First-principles data

| Compound | System | Theory | Remark | Hf 4f7/2 core-level shift with respect to the substrate line [eV] | Initial-state term of ΔE_B(Hf 4f7/2) relative to the substrate line [eV] | Final-state (screening) contribution to the Hf 4f7/2 binding energy shift from the substrate line [eV] |
|---|---|---|---|---|---|---|
| hydroxylated monoclinic HfO2(-111), with 2.3 terminal OH, 2.3 bridging OH and 2.3 H2O per nm² | surface Hf atom (bonded to 6 O; 2.1 Å below the surface's top heavy atom; one of 3 alike) | r2SCAN ΔSCF on r2SCAN+rVV10 geometries | its lab check passed, but had no case like this; less sure for a transition metal in a compound | 0.27 | 0.12 | 0.15 |